We ran HSE06 on intermetallic Ag3ZnIn3 [P63/mmc, no. 194] and found that its DOS within ~0.4 eV of EF is 0.305 states/eV per atom.

When intermetallic V4W5 [I4/mmm, no. 139] is calculated with r²SCAN, the DOS within ~0.4 eV of EF is 0.809 states/eV per atom.

We ran HSE03 on the hafnium silicide HfSi2 [C2/c, no. 15] and found that its DOS within ~0.4 eV of EF is 0.228 states/eV per atom.

When Cd on the Cu site (Cd_Cu) in copper indium iron selenide Cu2InFeSe4 [I-42m, no. 121] (site fraction 1/8) is calculated with AM05, the DOS within ~0.4 eV of EF is 0.499 states/eV per atom, the spin polarization near the Fermi level is -32.88 %, the net spin magnetization integrated over the cell is 16.77 μB and the largest local magnetic moment (spin contribution) is 3.259 μB.

We ran r²SCAN+SOC on neutral interstitial Se (Se_i) in TaSn2S4Se2 [C2/m, no. 12] (27 atoms/cell) and found that its DOS within ~0.4 eV of EF is 0.246 states/eV per atom.

When Mn on the Ti site (Mn_Ti) in magnesium titanium oxide MgTi2O4 [Fd-3m, no. 227] (6.25% Mn substitution) is calculated with PBEsol (remark: doubtful: the cells may differ in a second way, such as a distortion that only some of them made, so their differences needn't come from the stated change), the DOS within ~0.4 eV of EF is 0.490 states/eV per atom and the spin polarization near the Fermi level is -11.48 %.

We ran r²SCAN on neutral He in an interstitial position (He_i) in intermetallic MgLa2Pd2 [P4/mbm, no. 127] (30 atoms/cell) and found that its DOS within ~0.4 eV of EF is 0.638 states/eV per atom.

We ran r²SCAN+SOC on the hafnium ruthenium germanide Hf2RuGe2 [P4/mbm, no. 127] and found that its DOS within ~0.4 eV of EF is 0.352 states/eV per atom.